First-principles data

At the SevenNet-0 (machine-learned potential) level, dolomite-type BaB2TiO6 (#148) (uniaxially strained by +3% along [0001]) shows an energy relative to the unstrained cell of 2.116 meV/atom and a uniaxial stress, positive in tension of 1.795 GPa. At the GGA-PBEsol level, GaLaSrO4 (#107) (+1% biaxial strain parallel to (110)) shows a strain normal to the (110) plane of -0.808 %. At the PET-MAD-S 1.6 (machine-learned potential) level, tetragonal TiPbO3 (+1.6% biaxial strain parallel to (110)) shows an energy relative to the unstrained cell of 3.629 meV/atom and a mean in-plane stress, positive in tension of 2.698 GPa. At the GGA-PBEsol level, GaAlAs2 (Cm) shows a lattice constant a of 13.34 Å, a lattice constant b of 4.024 Å, a lattice constant c of 6.962 Å, a density of 4.450 g/cm³, a mean distance to the nearest neighbour of 2.461 Å and a β of the conventional cell of 100.1 °. At the PBE+U level, V2Mn2BaO8 (#148) shows a formation energy of -2.55 eV per atom. According to GGA-PBEsol, GaInNSb (#160) (+1.6% biaxial strain parallel to (10-10)) (remark: doubtful) has a mean Fermi velocity of 4.373 10⁵ m/s and an energy relative to the unstrained cell of 3.271 meV/atom. According to GGA-PBEsol, NiPt (#166) (in the unit cell of PtCu) has a magnetic moment of 0.49 μB per atom. Experimentally, unstrained NiPt (disordered, Fm-3m) has a saturation moment per atom of 0.25 μB (disordered, vibrating sample magnetometer). According to PBE+D3(BJ), WMo2ReSe8 (P-6m2) (+1% biaxial strain in the (0001) plane) has a spin polarisation near the Fermi level of 15.64 %, a largest spin moment on one atom of 0.346 μB, an energy relative to the unstrained cell of 1.652 meV/atom and a mean in-plane stress, positive in tension of 1.396 GPa. According to GGA-PBE, an ultrathin sheet of WS2 (biaxially strained in plane by +0.5%) (remark: doubtful) has a hole mass (harmonic mean over directions) of 2.393 m_e. According to MACE-MPA-0 (machine-learned potential), ScLiBa2O4 (#123) (-0.5% biaxial strain parallel to (001)) has a volume of 17.5 Å³ per atom. According to GGA-PBEsol, Ru4Nb2TaTi (#38) has a lattice constant a of 4.301 Å, a lattice constant b of 6.559 Å, a lattice constant c of 8.588 Å, a density of 11.23 g/cm³ and a mean distance to the nearest neighbour of 2.655 Å. According to PET-OMat-S (machine-learned potential), Cs2AuLuI6 (P4/mmm) has a bulk modulus of 11 GPa.